{"formula": "gas-phase reaction Ru(CO)4(PMe3) → Ru(CO)3(PMe3) + CO", "xc": "PBE0-D3(BJ)", "remark": "this method missed its lab check", "bond dissociation enthalpy at 298 K [kJ/mol]": 157.4, "reaction entropy at 298 K and 1 bar [J/(mol K)]": 174}
{"formula": "the gas-phase reaction Hf(NHiPr)(NMe2)3 → Hf(NMe2)3 + NHiPr", "xc": "ωB97M(2)//PBE0-D3(BJ)", "remark": "not checked against measurements", "bond dissociation enthalpy at 298 K [kJ/mol]": 427.8}
{"formula": "gas-phase reaction ZrF4(NMe3) → ZrF4 + NMe3", "xc": "r²SCAN-D4//PBE0-D3(BJ)", "remark": "not checked against measurements", "bond dissociation enthalpy at 298 K [kJ/mol]": 106.2}
{"formula": "gas-phase reaction MoCpMe(CO)3 → MoCpMe(CO)2 + CO", "xc": "PBE0-D3(BJ)", "remark": "this method missed its lab check", "bond dissociation enthalpy at 298 K [kJ/mol]": 173.0, "reaction entropy at 298 K and 1 bar [J/(mol K)]": 161}
{"formula": "gas-phase reaction Mn(thd)2 → Mn(thd) + thd", "case": "thd: 2,2,6,6-tetramethyl-3,5-heptanedionato", "xc": "ωB97M-V//PBE0-D3(BJ)", "remark": "not checked against measurements", "bond dissociation enthalpy at 298 K [kJ/mol]": 459.4, "Gibbs energy of reaction at 298 K and 1 bar [kJ/mol]": 392, "Gibbs energy of reaction at 500 K and 1 bar [kJ/mol]": 344, "Gibbs energy of reaction at 700 K and 1 bar [kJ/mol]": 296}
{"formula": "gas-phase reaction Zr(NMe2)3(OAc) → Zr(NMe2)3 + OAc", "xc": "ωB97M(2)//PBE0-D3(BJ)", "remark": "not checked against measurements; the functionals disagree widely", "bond dissociation enthalpy at 298 K [kJ/mol]": 551.1}
{"formula": "the gas-phase reaction Ti(OH)(OMe)3 → Ti(OH)(OMe)2 + OMe", "xc": "PBE0-D3(BJ)", "remark": "not checked against measurements", "bond dissociation enthalpy at 298 K [kJ/mol]": 371.9, "reaction entropy at 298 K and 1 bar [J/(mol K)]": 175}
{"formula": "gas-phase reaction Nb(NtBu)(OiPr)3 → Nb(NtBu)(OiPr)2 + OiPr", "xc": "ωB97M(2)//PBE0-D3(BJ)", "remark": "not checked against measurements", "bond dissociation enthalpy at 298 K [kJ/mol]": 457.6}
{"formula": "the gas-phase reaction Zr(NMe2)4(PMe3) → Zr(NMe2)4 + PMe3", "xc": "ωB97M-V//PBE0-D3(BJ)", "remark": "not checked against measurements", "bond dissociation enthalpy at 298 K [kJ/mol]": 49.7, "Gibbs energy of reaction at 298 K and 1 bar [kJ/mol]": -3, "Gibbs energy of reaction at 500 K and 1 bar [kJ/mol]": -40, "Gibbs energy of reaction at 700 K and 1 bar [kJ/mol]": -76}
{"formula": "the gas-phase reaction ZrCl3(NEt2) → ZrCl3 + NEt2", "xc": "ωB97M(2)//PBE0-D3(BJ)", "remark": "not checked against measurements", "bond dissociation enthalpy at 298 K [kJ/mol]": 382.5}
{"formula": "gas-phase reaction AsH → As + H", "xc": "PBE0-D3(BJ)", "bond dissociation enthalpy at 298 K [kJ/mol]": 269.6, "reaction entropy at 298 K and 1 bar [J/(mol K)]": 81}
{"formula": "gas-phase reaction SiCp(OMe)3 → SiCp(OMe)2 + OMe", "xc": "CCSD(T)//PBE0-D3(BJ)", "remark": "not checked against measurements", "bond dissociation enthalpy at 298 K [kJ/mol]": 514.2}
{"formula": "gas-phase reaction IrCp(C2Me2)(CO) → IrCp(CO) + butyne", "case": "C2Me2: 2-butyne, butyne: 2-butyne", "xc": "PBE0-D3(BJ)", "remark": "not checked against measurements; a ground state's spin is unsure", "bond dissociation enthalpy at 298 K [kJ/mol]": 244.3, "reaction entropy at 298 K and 1 bar [J/(mol K)]": 191}
{"formula": "the gas-phase reaction WO2Br2 → WO2Br + Br", "xc": "PBE0-D3(BJ)", "bond dissociation enthalpy at 298 K [kJ/mol]": 381.9, "reaction entropy at 298 K and 1 bar [J/(mol K)]": 150}
{"formula": "gas-phase reaction NbI2 → NbI + I", "xc": "ωB97M-V//PBE0-D3(BJ)", "remark": "not checked against measurements; unsure, as CCSD(T) disagrees", "bond dissociation enthalpy at 298 K [kJ/mol]": 326.7, "Gibbs energy of reaction at 298 K and 1 bar [kJ/mol]": 293, "Gibbs energy of reaction at 500 K and 1 bar [kJ/mol]": 268, "Gibbs energy of reaction at 700 K and 1 bar [kJ/mol]": 243}
{"formula": "gas-phase reaction SiEt(OMe)3 → SiEt(OMe)2 + OMe", "xc": "CCSD(T)//PBE0-D3(BJ)", "remark": "not checked against measurements", "bond dissociation enthalpy at 298 K [kJ/mol]": 515.7}